Computed values

Ca2SrTeO6 (space group P2_1/c) by r2SCAN shifted to the HSE06 gap -> n (λ = 589 nm, E nearly ⊥ ab) 1.82, RI at 589 nm (vibration direction 6° from a) 1.84, n_b(589 nm) 1.84
CoAl2Se4 (space group R-3m) by r2SCAN+rVV10 shifted to the HSE06 gap -> refractive index for 589 nm light polarised normal to the c axis 2.68, refractive index at 589 nm for light polarized along c 2.63
NaEu(C2O4)(SO3)·3H2O (space group P-1) by r2SCAN+rVV10 shifted to the HSE06 gap -> principal index of refraction at λ = 589 nm with vibration direction 30° from c 1.81, RI at 589 nm (vibration direction 55° from a) 1.88, RI at 589 nm (vibration direction 35° from a) 2.34
lammerite (Cu3As2O8) (space group P2_1/c) by r2SCAN shifted to the HSE06 gap -> principal index of refraction at λ = 589 nm with vibration direction 43° from c 1.88, n_b(589 nm) 2.08, RI at 589 nm (vibration direction 23° from a) 2.08; vs observed: refractive index 1.9 (lammerite, at 589 nm)
CsCuInCl6 (cesium copper indium chloride) (space group C2) by r2SCAN+rVV10 shifted to the HSE06 gap -> RI at 589 nm (vibration direction 42° from a) 1.65, principal index of refraction at λ = 589 nm with vibration direction 47° from c 1.74, n_b(589 nm) 1.76
K2AmCl8 (potassium americium chloride) (space group C2/m) by r2SCAN+rVV10 shifted to the HSE06 gap -> n_b(589 nm) 1.84, RI at 589 nm (vibration direction 9° from a) 1.83, n (λ = 589 nm, E nearly ⊥ ab) 2.18
Na3Mg2FeO6 (sodium magnesium iron oxide) (space group C2/m) by r2SCAN+U shifted to the HSE06 gap -> RI (λ = 589 nm, ⊥ ab plane) 2.26, refractive index n_a at 589 nm 2.53, n_b(589 nm) 2.55
Ta3Ni5Sb5 (tantalum nickel antimonide) (space group C2) by r2SCAN shifted to the HSE06 gap -> RI at 589 nm (vibration direction 29° from a) 4.87, principal index of refraction at λ = 589 nm with vibration direction 16° from c 5.21, n_b(589 nm) 5.20